{"compound": "Ac(CN2)Cl", "space_group": "P2_1/m, no. 11", "system": "point defect Va_Cl", "method": "r2SCAN+rVV10, against HSE06's band edges", "donor CTL below the CB minimum [eV]": 1.60, "acceptor ionization energy [eV]": 4.27, "distance of the deepest charge transition level from the closer band edge [eV]": 1.60}
{"compound": "rutile SnO2", "space_group": "P4_2/mnm, no. 136", "system": "point defect C_i", "method": "a hydrogen-like model (on r2SCAN's band mass)", "remark": "a hydrogen-like estimate", "donor CTL below the CB minimum [eV]": 0.03}
{"compound": "Pb3O4", "space_group": "P4_2/mbc, no. 135", "system": "point defect Mg_i", "method": "r2SCAN, against HSE06's band edges", "donor CTL below the CB minimum [eV]": 0.48, "distance of the deepest charge transition level from the closer band edge [eV]": 0.48}
{"compound": "Bi2OS2", "space_group": "P4/nmm", "system": "interstitial Cu", "method": "a hydrogen-like model (on r2SCAN+rVV10's band mass)", "remark": "a hydrogen-like estimate", "donor CTL below the CB minimum [eV]": 0.00, "distance of the deepest charge transition level from the closer band edge [eV]": 0.00}
{"compound": "BeZnGe2As4", "space_group": "I-42m, no. 121", "system": "point defect Li_i", "method": "a hydrogen-like model (on r2SCAN's band mass)", "remark": "a hydrogen-like estimate", "donor CTL below the CB minimum [eV]": 0.01, "distance of the deepest charge transition level from the closer band edge [eV]": 0.01}
{"compound": "CuHg2BSe4", "space_group": "I-4, no. 82", "system": "point defect Al_i", "method": "a hydrogen-like model (on r2SCAN's band mass)", "remark": "a hydrogen-like estimate", "donor CTL below the CB minimum [eV]": 0.00, "distance of the deepest charge transition level from the closer band edge [eV]": 0.02}
{"compound": "ZnAlPSe", "space_group": "R3m", "system": "Ni on Al's site", "method": "r2SCAN, against HSE06's band edges", "donor CTL below the CB minimum [eV]": 2.90, "acceptor ionization energy [eV]": 1.16, "distance of the deepest charge transition level from the closer band edge [eV]": 1.16}
{"compound": "Ag2CdSiTeSe3", "space_group": "Cm, no. 8", "system": "point defect N_i", "method": "r2SCAN+rVV10, against HSE06's band edges", "donor CTL below the CB minimum [eV]": 1.06, "acceptor ionization energy [eV]": 0.60, "distance of the deepest charge transition level from the closer band edge [eV]": 0.60}